Computed values

CHCHCHCHCHC(a) → CHCCHCHCHC(a) + H(a) on RuAl(110)-Al/Ru by rev-vdW-DF2 -> C-H bond length in the transition state (breaking bond) 1.36 Å, absolute value of the transition-state imaginary frequency, frozen slab 408 1/cm, q_ads(TS), net Bader charge -1.77 e, E_ZPE(TS) − E_ZPE(IS) -0.14 eV
Ge, substitutional cadmium, charge 0, S = 1, close to C₃ᵥ site symmetry, experimental lattice parameters by DD-PBE0 on HSE06 geometries (remark: probably depends on the cell's size; sensitive to the k-mesh) -> spin population summed over all Cd atoms 0.13 electrons, spin population summed over all Ge atoms 1.87 electrons
bare α-Al2O3(0001), reaction WF5* → WF4* + F* (further dissociation; following WF6 → WF5* + F*; the grafted W is bonded to three O of the surface), 1.37 nm² cell by rev-vdW-DF2//r2SCAN+rVV10 (remark: not checked against measurements; the starting surface has a lower form) -> ΔE_rxn -0.45 eV, ΔEr to the product at the lowest-energy site found -1.11 eV
bare NiSi(010), in the setting Pnma, whose b is the shortest axis, recoil ejection of Si from the surface, kick 25° from the outward normal at a random open azimuth to the Si atom, which has 4 Si-Ni and 1 Si-Si bonds to the surface and lies 0.01 Å below the highest atom, 1.13 nm² cell at 0 K, one trajectory after a recoil of 9.137 eV by r2SCAN molecular dynamics -> outward normal displacement of Si at t = 71.06 fs 3.54 Å, outward normal displacement of Si at t = 90.51 fs 4.03 Å, outward normal displacement of Si at t = 113 fs 4.51 Å
excess Rh atom in non-crystalline Ta3N5, defect charge +1, EF at mid-gap, mean over cells (lowest-energy site in each) by DFT (r2SCAN) (remark: not checked against measurements; a learned potential made the glass) -> solution energy relative to bulk Rh -0.19 eV, E_sol (ref. free Rh atom) -5.60 eV
amorphous W30Si45C25 (a-W30Si45C25), prepared by melt quenching, static atoms by PBEsol + Kubo-Greenwood (remark: the same calculation in r2SCAN missed its lab check on glasses; glasses richer in Si come out far too low; some light atoms bonded to each other; a learned potential made the glass) -> residual electrical resistivity ρ_res 275 μΩ-cm
Ir(111), with a quarter layer of O in fcc hollows (2×2), F atom (bonded to Ti, and to Ir of the surface; F-Ti 2.08 Å, F-surface Ir 2.06 Å) of intact adsorbed TiF4, coverage 0.98 per nm² by PBEsol ΔSCF on r2SCAN+rVV10 geometries (remark: its lab check passed, but had no case like this; partly dissociated, with a bond stretched by over 18%; a bond of the surface opens) -> F 1s BE (vs. EF, one-point calibration to experiment) 683.28 eV
SiO2(101) (α-cristobalite, 4.9 single silanols/nm²), band of the rock of CH3 bonded to C (mixed with the C-C stretch of CH3 bonded to C; the 2nd highest in wavenumber of 3 such; 2 modes per cell) at the reacting site after the step O-HfCl3* + iPrOH → O-HfCl2(OiPr)* + HCl (earlier: HfCl4 binds at O-H and loses Cl as HCl), cell area 1.6 nm² by r2SCAN+rVV10 (remark: the product may have lower forms) -> portion of the band attributable to the stated motion 69 %
m-HfO2, vanadium dopant on a hafnium site, charge +2, spin 1/2, about C1 symmetry, nucleus: Hf with 7 O at 2.01 to 2.29 Å, 2.14 Å from the atom with the most spin by r2SCAN on HSE06 geometries (remark: hardly checked against measurements for such a metal; a lower, rearranged state exists; the isotropic part lacks core polarization) -> ¹⁷⁷Hf Fermi contact hyperfine interaction -17.1 MHz, ¹⁷⁷Hf anisotropic hyperfine parameter b (A∥ = a + 2b) -0.71 MHz
cubic SrTiO3 (Pm-3m) doped with H on 4.17% of the O sites (2.1×10²¹ cm⁻³), periodic dopants in the neutral charge state, lattice vectors of the r2SCAN-relaxed undoped host, spin-orbit effects omitted by DFT (r2SCAN) (remark: not checked against measurements) -> number of delocalised electrons contributed per dopant 1
bare tetragonal SrTiO3(001), SrO-ended, ordered monolayer of the alcohol C10H5F17O (R-OH → RO* + H*, R = 1H,1H,2H,2H-perfluorodecyl, H* on a surface anion), molecules packed at 3.3 per nm², 1 to a cell by optB88-vdW on rev-vdW-DF2 geometries (remark: not checked against measurements) -> reaction energy per molecule relative to the uncoated surface and gas-phase molecules (negative = favorable) -2.52 eV
H2 on Ru(10-15) with 1.8 chd nm⁻² preadsorbed, 1.69 nm² cell, chd: 1,3-cyclohexadiene by optB88-vdW//rev-vdW-DF2 (remark: the same calculation in rev-vdW-DF2 missed its lab check on clean surfaces; an adsorbed state may be short-lived; it may split as it lands) -> Ead (negative = bound) -0.48 eV